DFT results

Compound & Space group & Case & Functional & Result & expt. \\
\hline
Fe8Rh3Pd & Immm & - & r2SCAN & bulk elastic modulus 198 GPa & - \\
HfZn3 & Imma & (110) surface & r2SCAN & WF 3.98 eV & - \\
Ca$_{5}$MgFe$_{4}$(CO$_{3}$)$_{12}$ & P$\bar{1}$ & - & r2SCAN & formation energy -1.94 eV per atom & - \\
Ni$_{2}$Pd$_{3}$ & I4/mmm & - & r2SCAN & formation energy with respect to competing phases 22 meV atom⁻¹; DOS at E$_{F}$ 0.83 per eV per atom & - \\
KLi$_{2}$BaNb$_{2}$As$_{4}$ & P$\bar{4}$m2 & - & r2SCAN & calculated density 4.61 g/cm^3; formation energy with respect to competing phases 160 meV atom⁻¹; E$_{coh}$ per atom 3.78 eV per atom; DOS at E$_{F}$ 0.38 per eV per atom & - \\
La4CuP4O & Cm & - & r²SCAN+rVV10 & calculated density 5.39 g/cm^3; formation energy with respect to competing phases 52 meV atom⁻¹; E$_{coh}$ per atom 5.66 eV per atom & - \\
NbC8 & P6/mmm & - & r2SCAN & calculated energy band gap 0.00 eV & - \\
In$_{2}$Ga$_{3}$N$_{5}$ & Cmc2$_{1}$ & - & r2SCAN & calculated density 6.55 g/cm^3; formation energy with respect to competing phases 20 meV atom⁻¹; E$_{coh}$ per atom 4.14 eV per atom & - \\
BaSnNbN3 & P21/c & - & r²SCAN+rVV10 & atomic volume 17.1 Å^3/atom & - \\
Pd$_{9}$Pb & Cmmm & - & r2SCAN & calculated energy band gap 0.00 eV & - \\
SrAgNbO4 & Cmcm & - & r2SCAN & calculated density 5.09 g/cm^3; formation energy with respect to competing phases 91 meV atom⁻¹; E$_{coh}$ per atom 5.66 eV per atom & - \\
full-Heusler Co$_{2}$MnGe & - & - & r2SCAN & total magnetic moment per atom 1.25 Bohr magnetons per atom & saturation moment per atom = 1.27 μB (magnetisation measurement) \\
IrWSe$_{5}$ & P$\bar{3}$m1 & - & r²SCAN+rVV10 & total magnetic moment per atom 0.00 Bohr magnetons per atom & - \\
Sr$_{3}$Zn$_{2}$O$_{5}$ & Cmcm & - & r2SCAN & formation energy -2.36 eV per atom & - \\
FeGaAlRhO6 & P3m1 & - & HSE06 & maximum local magnetic moment 3.71 μB; saturation magnetization 0.00 T; E(lowest non-FM order) − E(FM) -316 meV per magnetic atom & - \\
NbMnAuSnSi & P2$_{1}$/m & - & r2SCAN & atomic volume 17.4 Å^3/atom & - \\